{"formula": "Hf-Ni-In-Bi compound Hf2Ni2InBi", "sg": "No. 122", "xc": "r2SCAN", "electronic permittivity": 20.6, "ionic permittivity": 5.29, "refractive index": 4.54, "birefringence": 0.024, "reflectance below the gap": 0.408, "electronic polarisability [Å³ per formula unit]": 24.0}
{"formula": "Cu3Sr2O4Cl2", "sg": "No. 139", "xc": "HSE06", "electronic permittivity": 3.61, "refractive index": 1.90, "birefringence": 0.261, "reflectance below the gap": 0.096, "electronic polarisability [Å³ per formula unit]": 21.0}